DFT results

With HSE06, we obtain for a (310) slab of gamma-Li₃PO₄ (2 Li (out of Li₆P₂O₄) termination above O, O, Li₄P₂O₄ (out of Li₆P₂O₄) and O, from the bulk band edges) an ionization potential of 7.24 eV.
Calculations on a (111) slab of Mg₂Al₄Si₅O₁₈ in Cccm (a half layer of O termination above MgO, from the bulk band edges) with HSE06 yield an ionization potential of 8.87 eV.
With HSE06, we obtain for the (100) surface of Tl2Hg3S4 in C2/c (ending in TlS over S, from the bulk band edges) an ionization potential of 5.79 eV.
Calculations on a (010) slab of BaNb₈O₁₄ in Pbam (O termination above a half layer of O and 2 Nb, from the bulk band edges) with r²SCAN yield an ionization potential of 6.09 eV.